Computed values

Crystal & Space group & System & Theory & Remark & Result \\
\hline
Li atom occupying an Zr site in amorphous Ru$_{50}$Zr$_{50}$ & - & sample mean, one value per site & r2SCAN meta-GGA & a learned potential made the glass & Bader charge of Li 0.84 e; Bader atomic volume of Li 3.4 Å3; magnetic moment of Li 0 μ_B; nearest-neighbor distance of Li 2.64 angstrom \\
otherwise H-saturated diamond(001)-2×1 slab & - & reaction C2H5* → H* + C2H4(g) (β-hydride elimination; the group's β H atom goes to the C atom that bore the alkyl) at the two atoms of one dimer (C-C2H5 and C-H), in-plane supercell area 1.01 nm² & RPBE//r2SCAN+rVV10 & not checked against measurements & ΔE to the non-interacting products (reaction energy) 0.18 eV \\
•In≡P2O dangling bond with an added F, near the HfO$_2$/InP(001) interface with In termination & - & 1.0 Å from interface 2 on the InP side, bottom cation-terminated InP(001) surface in contact with HfO$_2$ & HISS & one site in one model; a lower structure may be missing; the passivant doesn't stay bonded at the defect; the defect moves or rebonds away from this site; its depth differs with its charge; the same calculation in HSE06 missed its lab check & energy of the +2/0 transition level relative to the valence-band edge of InP 1.00 eV \\
argutite (germanium(IV) oxide) & - & N$_{O}$-As$_{Ge}$ pair, charge +1, spin 1/2, about Cs symmetry, nucleus: N with 1 As at 1.88 Å and 2 Ge at 1.93 to 1.97 Å, part of the defect and with the most spin & HSE06 hybrid DFT & - & ¹⁴N A-tensor eigenvalue of smallest magnitude -6.72 MHz; ¹⁴N A-tensor eigenvalue of intermediate magnitude -7.59 MHz; largest-magnitude principal component of the nitrogen-14 hyperfine interaction 120 MHz; core-polarization contribution to the ¹⁴N isotropic hyperfine coupling constant -43.7 MHz \\
GaAlSb$_2$ & P$\bar{4}$m2 & Sn$_{Ga}$, ordered alloy & DD-RSH-CAM & - & nearest-neighbour Sn–Sb distance, charge state +1 2.78 angstrom; off-center displacement of Sn (charge state +1) 0.01 angstrom \\
alpha-gallium mononitride & - & Fe$_{Ga}$-Ca$_{Ga}$ pair, charge +1, spin 5/2, about Cs symmetry, nucleus: Ca with 4 N at 2.20 to 2.31 Å, part of the defect, 3.2 Å from the atom with the most spin & DD-PBE0 on HSE06 geometries & the ground state is unsure; the isotropic part lacks core polarization & ⁴³Ca Fermi contact coupling -2.39 MHz; anisotropic ⁴³Ca hyperfine constant b (A∥ = a + 2b) -1.26 MHz \\
atomic Cl adsorbed on Si-terminated NbSi2(10-12) precovered with 3.9 N(CH3)2 per nm² & - & 1.53 nm² cell & optB88-vdW//rev-vdW-DF2 & the same calculation in rev-vdW-DF2 missed its lab check on clean surfaces; the surface itself rearranges & E$_{ads}$ (negative if bound) -3.66 eV; adsorption energy difference from the bare surface (positive if weaker) 0.02 eV \\
hexagonal La2O3 & P-3m1 & Hf on La's site next to a vacancy of La, charge +1, spin 1/2, about C1 symmetry, nucleus: O with 1 O at 1.33 Å and 2 La at 2.63 to 2.79 Å, part of the defect and with the most spin & HSE06 hybrid DFT & a lower, rearranged state exists & ¹⁷O hyperfine coupling (A$_{xx}$ + A$_{yy}$ + A$_{zz}$)/3 -42.4 MHz; anisotropic ¹⁷O hyperfine coupling constant b (A∥ = a + 2b) -97.0 MHz; ¹⁷O quadrupole coupling constant 16.9 MHz; electric field gradient asymmetry parameter 0.68; Voronoi spin population of the atom 0.565 electrons; spin-up minus spin-down s occupation in the atom's PAW sphere 0.009 electrons \\